Simulation summary

ZnNiSc₃ (#63) / r²SCAN / Sc 3d PDOS per atom integrated over occupied states: 2.0 / EF-referenced center of mass of the occupied Sc 3d partial DOS: -1.45 eV / Ni 3d PDOS per atom integrated over occupied states: 8.9 / EF-referenced center of mass of the occupied Ni 3d partial DOS: -1.97 eV / Zn 3d PDOS per atom integrated over occupied states: 9.9 / EF-referenced center of mass of the occupied Zn 3d partial DOS: -7.40 eV
Pd₂Mg₂Y (#139) / r²SCAN / Y 4d PDOS per atom integrated over occupied states: 1.9 / EF-referenced center of mass of the occupied Y 4d partial DOS: -2.29 eV / Pd 4d PDOS per atom integrated over occupied states: 9.5 / EF-referenced center of mass of the occupied Pd 4d partial DOS: -3.30 eV
Tc₂WSe₄ (#1) / r²SCAN / W 5d PDOS per atom integrated over occupied states: 4.9 / centre of gravity of the occupied W 5d states with respect to the top of the valence band: -2.90 eV / Tc 4d PDOS per atom integrated over occupied states: 5.9 / centre of gravity of the occupied Tc 4d states with respect to the top of the valence band: -2.81 eV / Se 4p PDOS per atom integrated over occupied states: 4.3 / centre of gravity of the occupied Se 4p states with respect to the top of the valence band: -3.32 eV
Ga4As3N (P-43m) / r²SCAN / Ga 4s PDOS per atom integrated over occupied states: 1.0 / EF-referenced center of mass of the occupied Ga 4s partial DOS: -7.15 eV / Ga 4p PDOS per atom integrated over occupied states: 1.5 / EF-referenced center of mass of the occupied Ga 4p partial DOS: -4.20 eV / As 4s PDOS per atom integrated over occupied states: 1.4 / EF-referenced center of mass of the occupied As 4s partial DOS: -10.92 eV
α-NiK₃O₂ / r²SCAN / K 3p PDOS per atom integrated over occupied states: 5.9 / centre of gravity of the occupied K 3p states with respect to the top of the valence band: -14.99 eV / Ni 3d PDOS per atom integrated over occupied states: 8.5 / centre of gravity of the occupied Ni 3d states with respect to the top of the valence band: -1.90 eV / O 2p PDOS per atom integrated over occupied states: 5.2 / centre of gravity of the occupied O 2p states with respect to the top of the valence band: -3.47 eV
In₅Mg₃Ba₂ (#72) / r²SCAN / Ba 5p PDOS per atom integrated over occupied states: 6.0 / EF-referenced center of mass of the occupied Ba 5p partial DOS: -13.84 eV / In 5s PDOS per atom integrated over occupied states: 1.4 / EF-referenced center of mass of the occupied In 5s partial DOS: -5.32 eV / In 5p PDOS per atom integrated over occupied states: 2.8 / EF-referenced center of mass of the occupied In 5p partial DOS: -1.91 eV
Zn₁₀LaCa (#47) / r²SCAN / La 5d PDOS per atom integrated over occupied states: 3.2 / EF-referenced center of mass of the occupied La 5d partial DOS: -2.07 eV / La 4f PDOS per atom integrated over occupied states: 0.2 / EF-referenced center of mass of the occupied La 4f partial DOS: -1.59 eV / Zn 3d PDOS per atom integrated over occupied states: 10 / EF-referenced center of mass of the occupied Zn 3d partial DOS: -7.61 eV
Rh₃Ba₄O₁₀ (#14) / r²SCAN / Ba 5p PDOS per atom integrated over occupied states: 5.9 / EF-referenced center of mass of the occupied Ba 5p partial DOS: -11.79 eV / Rh 4d PDOS per atom integrated over occupied states: 7.0 / EF-referenced center of mass of the occupied Rh 4d partial DOS: -3.64 eV / O 2p PDOS per atom integrated over occupied states: 5.0 / EF-referenced center of mass of the occupied O 2p partial DOS: -3.34 eV
Mn₄TaSc (#160) / r²SCAN / Sc 3d PDOS per atom integrated over occupied states: 2.0 / EF-referenced center of mass of the occupied Sc 3d partial DOS: -1.84 eV / Ta 5d PDOS per atom integrated over occupied states: 4.1 / EF-referenced center of mass of the occupied Ta 5d partial DOS: -2.01 eV / Mn 3d PDOS per atom integrated over occupied states: 5.8 / EF-referenced center of mass of the occupied Mn 3d partial DOS: -2.56 eV
V₃Ti₃Li₄Sb₂O₁₆ (#1) / r2SCAN+U / Ti 3d PDOS per atom integrated over occupied states: 1.9 / centre of gravity of the occupied Ti 3d states with respect to the top of the valence band: -4.80 eV / V 3d PDOS per atom integrated over occupied states: 3.1 / centre of gravity of the occupied V 3d states with respect to the top of the valence band: -2.82 eV / Sb 5s PDOS per atom integrated over occupied states: 1.6 / centre of gravity of the occupied Sb 5s states with respect to the top of the valence band: -6.59 eV
Rb₂TeF₈ (#44) / r²SCAN / F 2p PDOS per atom integrated over occupied states: 5.6 / centre of gravity of the occupied F 2p states with respect to the top of the valence band: -1.83 eV
Co₅Mn₆Ge (#65) / r²SCAN / Ge 4p PDOS per atom integrated over occupied states: 3.4 / EF-referenced center of mass of the occupied Ge 4p partial DOS: -4.20 eV
HfHgS₂ (#156) / r2SCAN+rVV10 / Hg 5d PDOS per atom integrated over occupied states: 10 / centre of gravity of the occupied Hg 5d states with respect to the top of the valence band: -5.26 eV / Hf 5d PDOS per atom integrated over occupied states: 2.6 / S 3p PDOS per atom integrated over occupied states: 4.6 / centre of gravity of the occupied S 3p states with respect to the top of the valence band: -3.67 eV
SnMnAgTe₃ (#11) / r2SCAN+rVV10 / Sn 5p PDOS per atom integrated over occupied states: 1.9 / Te 5s PDOS per atom integrated over occupied states: 1.8 / EF-referenced center of mass of the occupied Te 5s partial DOS: -11.30 eV / Te 5p PDOS per atom integrated over occupied states: 4.5 / EF-referenced center of mass of the occupied Te 5p partial DOS: -2.74 eV
PdLiIO₆ (#163) / r²SCAN / Pd 4d PDOS per atom integrated over occupied states: 7.9 / centre of gravity of the occupied Pd 4d states with respect to the top of the valence band: -3.65 eV / I 5p PDOS per atom integrated over occupied states: 1.5 / centre of gravity of the occupied I 5p states with respect to the top of the valence band: -6.44 eV / O 2p PDOS per atom integrated over occupied states: 4.9 / centre of gravity of the occupied O 2p states with respect to the top of the valence band: -2.88 eV
Pt₂Gd (#227) / r²SCAN / Gd 5d PDOS per atom integrated over occupied states: 2.1 / EF-referenced center of mass of the occupied Gd 5d partial DOS: -3.20 eV / Gd 4f PDOS per atom integrated over occupied states: 7.1 / EF-referenced center of mass of the occupied Gd 4f partial DOS: -5.61 eV / Pt 5d PDOS per atom integrated over occupied states: 8.9 / EF-referenced center of mass of the occupied Pt 5d partial DOS: -3.62 eV